First-principles data

With HSE06, we obtain for the Ta–N complex (Ta_Hf–Nᵢ) in monoclinic HfO₂ in P2₁/c (charge +1, spin 1/2, about C1 symmetry, nucleus: Hf with 6 O at 2.03 to 2.24 Å and 1 N at 2.20 Å, 2.2 Å from the atom with the most spin) (remark: hardly checked against measurements for such a metal; this charge is never the stable one; the isotropic part lacks core polarization) a principal component of A(¹⁷⁷Hf) with the smallest absolute value of 4.99 MHz, an intermediate-magnitude principal value of the ¹⁷⁷Hf hyperfine tensor of 5.62 MHz and a ¹⁷⁷Hf A-tensor eigenvalue of largest magnitude of 9.42 MHz.